First-principles data

Ni2PtSi4 (C2/m), (31-2) surface plane, treated as non-magnetic / r2SCAN / surface energy γ 1.6 J/m2
LiTiCoSi (F-43m) / r2SCAN / modulus of rigidity (G) 116 GPa / Young modulus 280 GPa
TiAl2Si (I4/mmm), (112) surface plane / RPBE / E_ad of H using RPBE -0.04 eV / CH3 adsorption energy (RPBE) 0.83 eV / difference in adsorption energy (H minus CH3) calculated with the RPBE functional -0.86 eV
Ta3Ga2N (P4132), (310) surface / PBEsol / work function Φ 4.2 eV
UNiGa5 (P4/mmm) / r2SCAN / minimum anti-site pair energy 2.04 eV
Ba4Nb2WO12 (R3m) / a search for surface states (r2SCAN) (remark: a learned potential puts a cut that couldn't be used 0.38 J/m² lower) / computed surface E_g with a semi-local functional 3.07 eV
K2MnSe2 (Ibam) / r2SCAN / modulus of rigidity (G) 11 GPa / Young modulus 28 GPa
orthorhombic SrUO4 / HSE06 / computed energy band gap 4.0 eV
ScCoAl (Amm2), (100) surface / RPBE / E_ad of N using RPBE -1.19 eV
Na2Cu2ThSe4 (C2/m) / r2SCAN / ΔH_f -1.2 eV atom⁻¹
Cs5P2I (I4/mcm) / r2SCAN+rVV10 / ΔH_f -0.8 eV atom⁻¹
La2Ti2O7 (Cmc21) / HSE06 / computed direct band gap 4.61 eV; vs experiment: La2Ti2O7 (monoclinic perovskite, P21): band gap = 3.8 eV